Simulation summary

Ti3Te [Pm-3m, No. 221] was studied in r2SCAN with the coupling to phonons, where its γ (r2SCAN) equals 27.64 mJ/(mol K²).
Within r2SCAN with the coupling to phonons, Y4GaAlSi6 [P-6m2, No. 187] is found to have a γ (r2SCAN) of 27.25 mJ/(mol K²).
Th2Bi [I4/mmm, No. 139] was studied in r2SCAN with the coupling to phonons, where its γ (r2SCAN) equals 6.93 mJ/(mol K²).
TaNbC2 [R-3m, No. 166] was studied in r2SCAN with the coupling to phonons, where its γ (r2SCAN) equals 5.76 mJ/(mol K²).